Computed values

- anti-CdI2-type Ti2O, Re-on-Ti substitution, 1 out of 18: PBEsol density of states within about 0.4 eV of the Fermi level 0.513 states/eV per atom
- NbVI6 [P-31m]: PBEsol (remark: doubtful: the moment doesn't fit the electron count, so bands are partly filled on this k-mesh) largest spin moment on one atom 2.724 μB
- MgZrSb, film with its surfaces parallel to the (001) planes, ca. 7 Å thick, in the ordered crystal's own setting, outermost Mg sites occupied by Y: r2SCAN work function 2.46 eV
- Y2Ni3TiGe4 [C222], Si-on-Ge substitution (site 1 of 3), 1 out of 12: rev-vdW-DF2 density of states within about 0.4 eV of the Fermi level 0.512 states/eV per atom
- TaRhZn2 [Cmm2]: HSE06 density of states within about 0.4 eV of the Fermi level 0.249 states/eV per atom
- CaMgGa2Al(100) [I-4m2], 6.4 Å thick: PBEsol density of states within about 0.2 eV of the Fermi level 0.681 states/eV per atom
- Sc3CAs(100) [Cmcm], 3.5 Å thick: SOGGA (remark: doubtful: it includes the strain energy of another functional's geometry) surface energy 1.52 J/m2
- Hf4Fe(100) [I4/m], 7.7 Å thick: LDA (remark: doubtful: it includes the strain energy of another functional's geometry) surface energy 2.33 J/m2